First-principles data

Bi2Pb3Po2S4 (space group R-3m) was studied in r²SCAN+rVV10, where its single-layer electron affinity equals 4.09 eV, its monolayer thickness excluding van der Waals radii equals 17.37 angstrom, its layer strain upon isolation from the bulk equals -0.2 %, its bulk interlayer spacing equals 20.47 angstrom and its shortest interlayer contact equals 3.98 angstrom.
Within r²SCAN+rVV10, LiTlO (space group Pmmn) is found to have a single-layer electron affinity of 4.13 eV, a monolayer thickness excluding van der Waals radii of 5.36 angstrom, a bulk interlayer spacing of 8.38 angstrom and a shortest interlayer contact of 3.88 angstrom.
Within r²SCAN+rVV10, CrPd2O6 (space group P-1) is found to have a single-layer electron affinity of 7.51 eV, a net magnetic moment of the monolayer of 2 μB per formula unit, a monolayer thickness excluding van der Waals radii of 1.99 angstrom, a bulk interlayer spacing of 4.31 angstrom and a shortest interlayer contact of 2.88 angstrom.
ZrS3 (zirconium trisulfide) (space group Cmcm) was studied in r²SCAN+rVV10, where its single-layer electron affinity equals 4.82 eV, its monolayer thickness excluding van der Waals radii equals 5.91 angstrom, its bulk interlayer spacing equals 9.12 angstrom and its shortest interlayer contact equals 3.70 angstrom.
SnMgF4 (space group C2) was studied in r²SCAN+rVV10, where its single-layer electron affinity equals 1.33 eV, its monolayer thickness excluding van der Waals radii equals 4.80 angstrom, its bulk interlayer spacing equals 6.20 angstrom and its shortest interlayer contact equals 2.59 angstrom.
Tl2TeOF4 (space group Cmcm) was studied in r²SCAN+rVV10, where its single-layer electron affinity equals 1.60 eV, its monolayer thickness excluding van der Waals radii equals 4.75 angstrom, its bulk interlayer spacing equals 6.62 angstrom and its shortest interlayer contact equals 3.04 angstrom.
C3H2KN5O5 (space group P21/c) was studied in r²SCAN+rVV10, where its single-layer electron affinity equals 3.12 eV, its monolayer thickness excluding van der Waals radii equals 10.68 angstrom, its bulk interlayer spacing equals 10.02 angstrom and its shortest interlayer contact equals 2.15 angstrom.
Within r²SCAN+rVV10, C6H12CaO12Zn (space group C2/c) is found to have a single-layer electron affinity of 1.75 eV, a monolayer thickness excluding van der Waals radii of 6.58 angstrom, a bulk interlayer spacing of 5.72 angstrom and a shortest interlayer contact of 1.85 angstrom.
Within r²SCAN+rVV10, CaSn3Br8 (space group R-3m) is found to have a single-layer electron affinity of 3.84 eV, a monolayer thickness excluding van der Waals radii of 3.37 angstrom, a layer strain upon isolation from the bulk of -0.6 %, a bulk interlayer spacing of 6.24 angstrom and a shortest interlayer contact of 3.85 angstrom.
Within r²SCAN+rVV10, V2SiTe4 (space group P2_1/c) is found to have a single-layer electron affinity of 3.95 eV, a monolayer thickness excluding van der Waals radii of 3.62 angstrom, a layer strain upon isolation from the bulk of 0.0 %, a bulk interlayer spacing of 7.13 angstrom and a shortest interlayer contact of 3.96 angstrom.
Within r²SCAN+U+rVV10, CoI2 (cobalt(II) iodide) (space group P-3m1) is found to have a single-layer electron affinity of 4.21 eV, a net magnetic moment of the monolayer of 3 μB per formula unit, a monolayer thickness excluding van der Waals radii of 3.14 angstrom, a layer strain upon isolation from the bulk of 0.0 %, a bulk interlayer spacing of 6.64 angstrom and a shortest interlayer contact of 4.21 angstrom.
Within r²SCAN+rVV10, SnZrSe2S2 (space group Pmn2_1) is found to have a single-layer electron affinity of 6.21 eV, a monolayer thickness excluding van der Waals radii of 3.20 angstrom, a bulk interlayer spacing of 6.10 angstrom and a shortest interlayer contact of 3.65 angstrom.
Bi2Ca2Se5 (space group P-3m1) was studied in r²SCAN+rVV10, where its single-layer electron affinity equals 4.58 eV, its monolayer thickness excluding van der Waals radii equals 13.82 angstrom, its layer strain upon isolation from the bulk equals -0.2 %, its bulk interlayer spacing equals 16.64 angstrom and its shortest interlayer contact equals 3.72 angstrom.
NaAuBr4 (space group P21/c) was studied in r²SCAN+rVV10, where its single-layer electron affinity equals 5.66 eV, its monolayer thickness excluding van der Waals radii equals 3.39 angstrom, its bulk interlayer spacing equals 5.90 angstrom and its shortest interlayer contact equals 3.57 angstrom.
C20H20N4O18Tb2 (space group P-1) was studied in r²SCAN+rVV10 (remark: 4f levels left out), where its single-layer electron affinity equals 0.78 eV, its monolayer thickness excluding van der Waals radii equals 12.36 angstrom, its bulk interlayer spacing equals 8.85 angstrom and its shortest interlayer contact equals 1.80 angstrom.
TaTcS4 (space group Pm) was studied in r²SCAN+rVV10, where its single-layer electron affinity equals 5.06 eV, its monolayer thickness excluding van der Waals radii equals 3.15 angstrom, its layer strain upon isolation from the bulk equals 0.0 %, its bulk interlayer spacing equals 6.18 angstrom and its shortest interlayer contact equals 3.56 angstrom.
Nd(NH2SO3)3·2H2O (space group P-1) was studied in r²SCAN+rVV10 (remark: 4f levels left out), where its single-layer electron affinity equals 1.23 eV, its monolayer thickness excluding van der Waals radii equals 7.60 angstrom, its bulk interlayer spacing equals 7.88 angstrom and its shortest interlayer contact equals 1.83 angstrom.
Within r²SCAN+rVV10, GdAt2Br (space group C2/m) is found to have a single-layer electron affinity of 4.02 eV, a monolayer thickness excluding van der Waals radii of 3.74 angstrom, a bulk interlayer spacing of 7.09 angstrom and a shortest interlayer contact of 4.21 angstrom.
MgSr2I6 (space group C2/m) was studied in r²SCAN+rVV10, where its single-layer electron affinity equals 2.69 eV, its monolayer thickness excluding van der Waals radii equals 3.78 angstrom, its bulk interlayer spacing equals 7.02 angstrom and its shortest interlayer contact equals 4.22 angstrom.
Within r²SCAN+rVV10, MnTeS4 (space group P2/m) is found to have a single-layer electron affinity of 5.33 eV, a monolayer thickness excluding van der Waals radii of 2.88 angstrom, a layer strain upon isolation from the bulk of -0.3 %, a bulk interlayer spacing of 5.66 angstrom and a shortest interlayer contact of 3.44 angstrom.
KH3S2 (space group Cmc2_1) was studied in r²SCAN+rVV10, where its single-layer electron affinity equals 1.55 eV, its monolayer thickness excluding van der Waals radii equals 5.72 angstrom, its bulk interlayer spacing equals 6.07 angstrom and its shortest interlayer contact equals 2.27 angstrom.
ZrTeSeS (space group P2_1/m) was studied in r²SCAN+rVV10, where its single-layer electron affinity equals 4.88 eV, its monolayer thickness excluding van der Waals radii equals 6.74 angstrom, its layer strain upon isolation from the bulk equals 0.0 %, its bulk interlayer spacing equals 9.68 angstrom and its shortest interlayer contact equals 4.04 angstrom.
Pb4AgO4Cl (space group P4/n) was studied in r²SCAN+rVV10, where its single-layer electron affinity equals 2.68 eV, its monolayer thickness excluding van der Waals radii equals 5.73 angstrom, its layer strain upon isolation from the bulk equals -0.7 %, its bulk interlayer spacing equals 6.25 angstrom and its shortest interlayer contact equals 3.29 angstrom.
Within r²SCAN+rVV10, C17H11NdO11 (space group P-1) (remark: 4f levels left out) is found to have a single-layer electron affinity of 2.64 eV, a monolayer thickness excluding van der Waals radii of 7.99 angstrom, a bulk interlayer spacing of 6.24 angstrom and a shortest interlayer contact of 1.65 angstrom.